DFT results

r2SCAN meta-GGA predicts that BaPtZn (P6₃/mmc) has a lattice constant a of 4.427 Å and a lattice constant c of 18.44 Å.
r2SCAN meta-GGA predicts that RuIr3 (C2/m) has a lattice constant a of 5.415 Å, a lattice constant b of 5.410 Å and a lattice constant c of 8.119 Å.
DFT (PBEsol) gives Ru₂Rh (P3m1) a lattice constant a of 2.692 Å and a lattice constant c of 25.56 Å.
r2SCAN meta-GGA predicts that As at the Zn position (AsZn) in ilmenite-type zinc metagermanate (1 of 8 replaced) has a lattice constant a of 4.998 Å, a lattice constant c of 14.24 Å, a mean distance from the doped site to its 3 nearest neighbours of 1.899 Å and a change in volume per atom of 4.137 %.
HSE06 hybrid DFT gives Sr₂SnS₃Se (Ama2) a lattice constant a of 10.05 Å, a lattice constant b of 10.64 Å and a lattice constant c of 7.459 Å.
DFT (PBEsol) predicts that Te at the Cl position (TeCl) in GdBi₂O₄Cl (P4/mmm) (1 of 4 replaced) has a lattice constant a of 3.873 Å, a lattice constant c of 9.043 Å, a mean distance from the doped site to its 20 nearest neighbours of 3.602 Å and a change in volume per atom of 2.166 %.
r2SCAN meta-GGA predicts that Cd substituting for In in Pd2InGa (P63/mmc) (1 in 8) has a lattice constant a of 4.170 Å, a lattice constant c of 9.115 Å, a mean distance from the doped site to its 14 nearest neighbours of 3.063 Å and a change in volume per atom of 0.084 %.
r2SCAN meta-GGA predicts that ordered Cs₀.₅Rb₀.₅S (Imm2) has a lattice constant a of 5.093 Å, a lattice constant b of 7.240 Å, a lattice constant c of 8.791 Å, a density of 2.894 g/cm³, a mean distance to the nearest neighbour of 2.761 Å and a mean distance from Rb to its 6 nearest neighbours of 3.433 Å.
DFT (PBEsol) gives FeCoPtNi5 (P4/mmm) a lattice constant a of 3.551 Å and a lattice constant c of 7.081 Å.
r2SCAN meta-GGA predicts that Cl at the Se position (ClSe) (site 4 of 5) in ordered Cd₀.₂Hg₀.₆Zn₀.₂Se (Imm2) (1 of 15 replaced) has a lattice constant a of 4.293 Å, a lattice constant b of 4.282 Å, a lattice constant c of 30.89 Å, a mean distance from the doped site to its 4 nearest neighbours of 2.914 Å and a change in volume per atom of 1.690 %.
r2SCAN meta-GGA predicts that As at the Nb position (AsNb) in potassium niobium oxide (Pm) (1 of 6 replaced) has a lattice constant a of 3.958 Å, a lattice constant b of 3.939 Å, a lattice constant c of 3.993 Å, a mean distance from the doped site to its 6 nearest neighbours of 1.890 Å and a change in volume per atom of -4.319 %.
r2SCAN meta-GGA gives Ge at the Sb position (GeSb) (site 2 of 3) in ordered In₀.₅Al₀.₅P₀.₂₅Sb₀.₇₅ (P1) (1 of 12 replaced) a lattice constant a of 4.331 Å, a lattice constant b of 7.546 Å, a lattice constant c of 7.590 Å, a mean distance from the doped site to its 4 nearest neighbours of 2.544 Å and a change in volume per atom of -1.398 %.
r2SCAN meta-GGA predicts that Sb at the Te position (SbTe) in Ba₂AuTe₂F₂ (P-4m2) (1 of 8 replaced) has a lattice constant a of 4.630 Å, a lattice constant c of 8.743 Å, a mean distance from the doped site to its 2 nearest neighbours of 2.588 Å and a change in volume per atom of 0.166 %.
HSE06 hybrid DFT predicts that P at the O position (PO) (site 1 of 2) in Pb₂SeO₄F₂ (C2/c) (1 of 16 replaced) has a lattice constant a of 14.43 Å, a lattice constant b of 4.803 Å, a lattice constant c of 9.095 Å, a mean distance from the doped site to its nearest neighbour of 2.236 Å and a change in volume per atom of 5.604 %.
r2SCAN meta-GGA predicts that Ge substituting for In in YCu4In (F-43m) (1 in 8) has a lattice constant a of 7.168 Å, a mean distance from the doped site to its 16 nearest neighbours of 3.002 Å and a change in volume per atom of -0.503 %.
DFT (PBEsol) predicts that Ir at the Co position (IrCo) (next to 6 Ge and 3 Hf) in HfCoGe (P-62c) (1 of 12 replaced) has a lattice constant a of 6.652 Å, a lattice constant c of 6.977 Å, a mean distance from the doped site to its 9 nearest neighbours of 2.605 Å and a change in volume per atom of 1.343 %.
r2SCAN meta-GGA gives Zr₅NbCN₅ (P4/mmm) a lattice constant a of 3.235 Å and a lattice constant c of 13.78 Å.
r2SCAN meta-GGA predicts that Ta₂₄MoW₁₁ (Cm) has a lattice constant a of 13.75 Å, a lattice constant b of 9.708 Å and a lattice constant c of 10.35 Å.
r2SCAN+D3(BJ) predicts that In at the W position (InW) in ordered W₀.₂₅Mo₀.₇₅Se₁.₇₅Te₀.₂₅ (P3m1) (1 of 4 replaced) has a lattice constant a of 3.367 Å, a lattice constant c of 26.18 Å, a mean distance from the doped site to its 6 nearest neighbours of 2.649 Å and a change in volume per atom of 1.788 %.
r2SCAN meta-GGA gives Hf₃Ti₂Ge₃ (P6₃/mcm) a lattice constant a of 7.806 Å and a lattice constant c of 5.333 Å.
r2SCAN meta-GGA gives LaCoGeN (P4/nmm) a lattice constant a of 3.853 Å, a lattice constant c of 8.539 Å, a density of 7.453 g/cm³, a mean distance to the nearest neighbour of 2.149 Å and a mean distance from Co to its 8 nearest neighbours of 2.509 Å.
r2SCAN meta-GGA predicts that Co at the Pt position (CoPt) (site 1 of 3) in Pt₅Al (Cmmm) (1 of 30 replaced) has a lattice constant a of 3.901 Å, a lattice constant b of 11.67 Å, a lattice constant c of 3.911 Å, a mean distance from the doped site to its 12 nearest neighbours of 2.690 Å and a change in volume per atom of -0.619 %.
r2SCAN meta-GGA gives La at the Ta position (LaTa) in A15 Ta₃Sn (1 of 24 replaced) a lattice constant a of 5.336 Å, a mean distance from the doped site to its 14 nearest neighbours of 3.199 Å and a change in volume per atom of 2.441 %.
r2SCAN meta-GGA gives V₇Mo₂ (C2/m) a lattice constant a of 9.491 Å, a lattice constant b of 3.027 Å, a lattice constant c of 9.059 Å, a density of 7.357 g/cm³, a mean distance to the nearest neighbour of 2.586 Å and a β of the conventional cell of 108.0 °.
r2SCAN meta-GGA predicts that Al at the Cd position (AlCd) in CsMg₂Cd₂As₃ (Pmmm) (1 of 8 replaced) has a lattice constant a of 4.421 Å, a lattice constant b of 4.583 Å, a lattice constant c of 10.82 Å, a mean distance from the doped site to its 4 nearest neighbours of 2.533 Å and a change in volume per atom of -0.384 %.
DFT (PBEsol) predicts that F at the O position (FO) (site 5 of 5) in U₃H₂O₁₀ (P-1) (1 of 20 replaced) has a lattice constant a of 5.477 Å, a lattice constant b of 5.929 Å, a lattice constant c of 7.371 Å, a mean distance from the doped site to its nearest neighbour of 2.156 Å and a change in volume per atom of 1.076 %.
HSE06 hybrid DFT gives SrTi2O5 (C2) a lattice constant a of 16.67 Å, a lattice constant b of 3.852 Å and a lattice constant c of 9.307 Å.
r2SCAN meta-GGA predicts that In at the Fe position (InFe) in fct iron platinum (1 of 16 replaced) has a lattice constant a of 2.749 Å, a lattice constant c of 3.743 Å, a mean distance from the doped site to its 12 nearest neighbours of 2.785 Å and a change in volume per atom of 1.702 %.
rev-vdW-DF2 predicts that ZnSbI (P2₁/m) has a lattice constant a of 4.640 Å, a lattice constant b of 4.203 Å, a lattice constant c of 10.80 Å, a density of 5.069 g/cm³, a mean distance to the nearest neighbour of 2.654 Å and a mean distance from Sb to its 4 nearest neighbours of 2.744 Å.
r2SCAN+D3(BJ) predicts that I at the Se position (ISe) (site 2 of 4) in NbW₃Se₈ (Pmm2) (1 of 16 replaced) has a lattice constant a of 3.350 Å, a lattice constant c of 5.806 Å, a mean distance from the doped site to its 3 nearest neighbours of 2.747 Å and a change in volume per atom of -0.059 %.
r2SCAN meta-GGA gives ScAg₅ (P4/mmm) a lattice constant a of 3.458 Å and a lattice constant c of 9.092 Å.
r2SCAN meta-GGA gives Hf at the Nb position (HfNb) (site 2 of 2) in ordered Ta₀.₆₂₅Nb₀.₃₇₅C (R-3m) (doped with 11.1% hafnium) a lattice constant a of 3.164 Å, a lattice constant c of 62.07 Å, a mean distance from the doped site to its 6 nearest neighbours of 2.267 Å and a change in volume per atom of 0.373 %.